| formula | system | functional | remark | Q_Bader of Ru (ground state) [e] | Bader charge on core-ionised Ru, counting the hole's positive charge [e] |
|---|---|---|---|---|---|
| Ru(0001)-(2×2) with 0.25 ML of O in hcp sites | surface Ru atom (bonded to 9 Ru, and to Cl of the adsorbate; 1.2 Å below the adsorbate-free surface's top heavy atom) beside intact adsorbed SiCl4, at a coverage of 0.99/nm² | r²SCAN on r²SCAN+rVV10 geometries | at best metastable, as a reacted form is lower | 0.04 | -0.23 |